Crystal & Symmetry & Functional & Result \\
\hline
MAX-phase Cr2AlC & - & DFT (PBE) & electronic density of states near the Fermi level (within about 0.2 eV) 0.844 states/eV per atom \\
NiSi2 & Fm-3m & DFT (PBE) & electronic density of states near the Fermi level (within about 0.2 eV) 0.304 states/eV per atom; average v_F 6.915 10⁵ m/s \\